DFT results

1. ZrTiW12 in Cmmm: DFT (PBE) (remark: doubtful: it includes the strain energy of another functional's geometry) mixing enthalpy with respect to Fmmm TiW6 and Fmmm ZrW6 0.938 meV per atom